Simulation summary

ZnSiSb2 in P3m1
functional: SCAN
N(E) within ~0.2 eV of EF: 0.284 states/eV per atom

Fe4CoNi in Amm2, +0.75% shear strain between [010] and [100]
functional: DFT-PBE
N(E) within ~0.2 eV of EF: 0.922 states/eV per atom
spin polarization around the Fermi energy: -63.91 %
largest single-site spin moment (m_max): 2.744 μ_B
strain energy: 0.248 meV per atom
shear stress τ: 0.902 GPa

TiNbSi₂ in Immm
functional: DFT-PBEsol
N(E) within ~0.2 eV of EF: 0.489 states/eV per atom
mean Fermi velocity ⟨vF⟩: 5.252 10⁵ m/s
polycrystalline shear modulus in the Voigt-Reuss-Hill approximation: 69.84 GPa
VRH-averaged elastic modulus E: 182.7 GPa
polycrystalline Poisson's ratio ν (Hill average): 0.308
polycrystalline longitudinal elastic wave velocity vl: 6.766 km s⁻¹

HfWNb₂N₄ in P2/m
functional: DFT (LDA)
N(E) within ~0.2 eV of EF: 0.455 states/eV per atom

MoRu in R-3m, using the TaRu cell parameters
functional: DFT-PBE
N(E) within ~0.2 eV of EF: 1.239 states/eV per atom
mean Fermi velocity ⟨vF⟩: 4.981 10⁵ m/s

TaMoN2 in P-3m1, -0.8% biaxial strain in the (10-10) plane
functional: DFT-PBE
N(E) within ~0.2 eV of EF: 0.400 states/eV per atom
mean Fermi velocity ⟨vF⟩: 6.076 10⁵ m/s
strain energy: 2.868 meV per atom
half-trace of the in-plane stress tensor (compression negative): -5.571 GPa

InVTe₄ in P-6m2
functional: PBE+D3(BJ)
N(E) within ~0.2 eV of EF: 0.733 states/eV per atom
spin polarization around the Fermi energy: 11.84 %
largest single-site spin moment (m_max): 1.386 μ_B

SnSeTe, sheet, on the lattice of MoSeTe
functional: DFT-PBEsol
remark: doubtful
N(E) within ~0.2 eV of EF: 0.492 states/eV per atom

ordered Zr₀.₅Ti₀.₅N in P4/mmm
functional: DFT-PBEsol
N(E) within ~0.2 eV of EF: 0.399 states/eV per atom

BaCdSn₂ in Amm2
functional: DFT-PBEsol
N(E) within ~0.2 eV of EF: 0.443 states/eV per atom
mean Fermi velocity ⟨vF⟩: 6.019 10⁵ m/s

ordered Si₀.₅Sn₀.₅ in P3m1, under biaxial strain of -2% in the (11-20) plane
functional: LAK
N(E) within ~0.2 eV of EF: 0.120 states/eV per atom

L12 Ni₃Si, under biaxial strain of +2.4% in the (111) plane
functional: DFT-r2SCAN
remark: doubtful
N(E) within ~0.2 eV of EF: 0.440 states/eV per atom

HfN in P6₃/mmc, under uniaxial strain of +2.4% in the [0001] direction
functional: LAK
N(E) within ~0.2 eV of EF: 0.277 states/eV per atom
strain energy: 10.11 meV per atom
tension-positive uniaxial stress: 12.12 GPa

ordered W₀.₂₅Mo₀.₇₅N in P-6m2, under uniaxial strain of -3% in the [0001] direction
functional: DFT (LDA)
N(E) within ~0.2 eV of EF: 0.364 states/eV per atom
strain energy: 20.87 meV per atom
tension-positive uniaxial stress: -22.60 GPa

WP in P6₃mc
functional: DFT-PBEsol
N(E) within ~0.2 eV of EF: 0.661 states/eV per atom
mean Fermi velocity ⟨vF⟩: 4.401 10⁵ m/s

TaMoSe₃Te in P3m1
functional: r²SCAN+rVV10
N(E) within ~0.2 eV of EF: 0.466 states/eV per atom

SnGe₆C in P3m1, under uniaxial strain of +1% in the [0001] direction
functional: GFN1-xTB (tight binding)
N(E) within ~0.2 eV of EF: 0.164 states/eV per atom
strain energy: 0.622 meV per atom
tension-positive uniaxial stress: 1.031 GPa

TiNbAl₂ in Pmmm, using the TiWAl₂ cell parameters
functional: TPSS
N(E) within ~0.2 eV of EF: 0.664 states/eV per atom
mean Fermi velocity ⟨vF⟩: 3.859 10⁵ m/s

hcp Cd
functional: DFT (LDA)
N(E) within ~0.2 eV of EF: 0.270 states/eV per atom
mean Fermi velocity ⟨vF⟩: 12.65 10⁵ m/s
ħω_p (directional average): 7.749 eV
ab-plane unscreened plasma frequency: 7.673 eV
bare c-axis plasma frequency ωp,c: 7.900 eV
(ρλ)_avg over directions: 12.02 10⁻¹⁶ Ω m²

AlV in P-6m2, under biaxial strain of +0.75% in the (0001) plane
functional: DFT (LDA)
N(E) within ~0.2 eV of EF: 0.694 states/eV per atom
strain energy: 1.786 meV per atom
half-trace of the in-plane stress tensor (compression negative): 2.614 GPa

TaZrTi₂Si₄ in Pmmm
functional: DFT-PBEsol
N(E) within ~0.2 eV of EF: 0.567 states/eV per atom

HfZr₂N₃ in P-3m1
functional: DFT-r2SCAN
N(E) within ~0.2 eV of EF: 0.292 states/eV per atom

L12 TaIr₃
functional: rSCAN
N(E) within ~0.2 eV of EF: 0.322 states/eV per atom
mean Fermi velocity ⟨vF⟩: 6.546 10⁵ m/s

RuCoPtNi in Pmmm
functional: DFT-PBEsol
N(E) within ~0.2 eV of EF: 1.603 states/eV per atom
mean Fermi velocity ⟨vF⟩: 2.589 10⁵ m/s
spin polarization around the Fermi energy: -4.17 %
largest single-site spin moment (m_max): 1.616 μ_B